Simulation summary

According to r2SCAN meta-GGA, Sc3InO6 (space group R3) (temperature: 900, carriers: electrons, doping: 19) has an electron drift mobility along the second-best axis at T = 900 K from AMSET of 3 cm²/(V s), a polar optical phonon (POP) fraction of intrinsic electron scattering at 900 K of 98 %, an electron POP scattering rate at 900 K (undoped crystal) of 488.3 per ps, an AMSET-calculated mobility at 900 K for an electron concentration of 10¹⁹ cm⁻³ of 3 cm²/(V s), an electrical conductivity σ calculated with AMSET for 10¹⁹ cm⁻³ electron doping at 900 K of 4 S/cm and a maximum n-type power factor along the best axis at 900 K (AMSET) of 3.2 μW/(cm K²).

According to r2SCAN meta-GGA, Mg$_3$BiSb$_5$ (space group I2$_1$2$_1$2$_1$, orthorhombic) (temperature: 900, carriers: electrons, doping: 19) has an electron drift mobility along the second-best axis at T = 900 K from AMSET of 69 cm²/(V s), a polar optical phonon (POP) fraction of intrinsic electron scattering at 900 K of 81 %, an electron POP scattering rate at 900 K (undoped crystal) of 70.2 per ps, an AMSET-calculated mobility at 900 K for an electron concentration of 10¹⁹ cm⁻³ of 51 cm²/(V s), an electrical conductivity σ calculated with AMSET for 10¹⁹ cm⁻³ electron doping at 900 K of 81 S/cm and a maximum n-type power factor along the best axis at 900 K (AMSET) of 56.4 μW/(cm K²).

According to r2SCAN meta-GGA, Y$_2$GeI$_2$ (space group R$\bar{3}$m, rhombohedral) (temperature: 900, carriers: electrons, doping: 19) has an electron drift mobility along the second-best axis at T = 900 K from AMSET of 24 cm²/(V s), a polar optical phonon (POP) fraction of intrinsic electron scattering at 900 K of 95 %, an electron POP scattering rate at 900 K (undoped crystal) of 220.8 per ps, an AMSET-calculated mobility at 900 K for an electron concentration of 10¹⁹ cm⁻³ of 16 cm²/(V s), an electrical conductivity σ calculated with AMSET for 10¹⁹ cm⁻³ electron doping at 900 K of 46 S/cm and a maximum n-type power factor along the best axis at 900 K (AMSET) of 43.7 μW/(cm K²).

At the r2SCAN meta-GGA level, mercury sulfide (HgS) (space group Pnma, orthorhombic) (temperature: 900, carriers: electrons, doping: 19) shows an electron drift mobility along the second-best axis at T = 900 K from AMSET of 11 cm²/(V s), a polar optical phonon (POP) fraction of intrinsic electron scattering at 900 K of 95 %, an electron POP scattering rate at 900 K (undoped crystal) of 442.4 per ps, an AMSET-calculated mobility at 900 K for an electron concentration of 10¹⁹ cm⁻³ of 8 cm²/(V s), an electrical conductivity σ calculated with AMSET for 10¹⁹ cm⁻³ electron doping at 900 K of 14 S/cm and a maximum n-type power factor along the best axis at 900 K (AMSET) of 24.2 μW/(cm K²).